First-principles data

DFT (r2SCAN) gives Y4Ir3Au (P4/mmm, tetragonal) a formation energy of -0.87 eV per atom.

r2SCAN+rVV10 predicts that Ag7SbTe6 (R3, rhombohedral) has a formation energy of -0.03 eV per atom.

DFT (r2SCAN) gives TiPd4Zn2Sn (P4/mmm) a formation energy of -0.51 eV per atom.

r2SCAN+rVV10 predicts that Fr2AuI5 (I4mm, tetragonal) has a formation energy of -0.92 eV per atom.